Computed values

When an In atom (bonded to 6 O at 2.10 to 2.31 Å) in amorphous indium zinc oxide with an atomic In:Zn ratio of 1:2 (defect-free, melt-quenched sample 5) is calculated with HSE06 on r²SCAN geometries (remark: such values missed their lab check, which had only other elements; a learned potential made the glass), the quadrupole coupling C_Q of ¹¹⁵In is -180 MHz.

When an In atom (bonded to 5 O; 3.83 Å from the defect) at interstitial H (charge -1; as H on metal; nearest metals In at 1.9 Å, In at 2.0 Å, Zn at 2.7 Å, Ga at 2.9 Å and In at 3.4 Å) in In-Ga-Zn oxide (amorphous, 3:1:1 metal atomic ratio) is calculated with r2SCAN (remark: such values missed their lab check, which had only other elements; a learned potential made the glass; usually not the lowest form at this charge), the quadrupole coupling C_Q of ¹¹⁵In is 117 MHz and the field-gradient asymmetry η is 0.21.

When an In atom (with a share of the trapped electrons; neighbours O at 2.11, 2.11, 2.14 and 2.18 Å; nearest metal Zn at 2.91 Å; 4.38 Å from the defect) at interstitial H (charge -1; as a hydroxyl; nearest metals Zn at 2.5 Å, Zn at 2.7 Å, In at 2.8 Å, In at 2.8 Å and In at 2.9 Å) in amorphous indium zinc oxide with an atomic In:Zn ratio of 5:1 is calculated with HSE06 on r²SCAN geometries (remark: such values missed their lab check, which had only other elements; a learned potential made the glass; it may ionize in a larger cell; metals trap two of the electrons, and in HSE06 such forms are almost never as stable as charge +1), the quadrupole coupling C_Q of ¹¹⁵In is 121 MHz and the field-gradient asymmetry η is 0.27.

When an In atom (bonded to 6 O; 3.83 Å from the defect) at an O vacancy holding one H (charge +1; as H on metal; the missing O was bonded to 1 In, 1 Ga and 1 Zn; nearest metals Ga at 1.8 Å, Zn at 2.0 Å, In at 2.2 Å, In at 3.3 Å and In at 3.7 Å) in In-Ga-Zn oxide (amorphous, 10:1:1 metal atomic ratio) is calculated with LAK on r²SCAN geometries (remark: such values missed their lab check, which had only other elements; a learned potential made the glass; the structure isn't a minimum in HSE06), the quadrupole coupling C_Q of ¹¹⁵In is -319 MHz.